First-principles data

[PBEsol+U] cotunnite hafnium dioxide (Pnma), Cu_Hf, 1 of 16 replaced (remark: doubtful: the moment doesn't fit the electron count, so bands are partly filled on this k-mesh): total spin magnetic moment of the cell = 1.918 Bohr magnetons, largest on-site spin moment = 0.818 Bohr magnetons
[r2SCAN] La3FeAu (C2/m), (010) surface, 5.7 Å film: E_vac − EF = 2.6 eV